Calculated properties

V6GeAs (space group Pm-3) by MS2 (remark: doubtful: it includes the strain energy of another functional's geometry) => E_mix (ref. V3Ge and V3As, both Pm-3n) -4.504 meV per atom
cubic As1 Ge3 V12 (space group Fm-3) by LDA (remark: doubtful: it includes the strain energy of another functional's geometry) => E_mix (ref. V3Ge and V3As, both Pm-3n) -0.721 meV per atom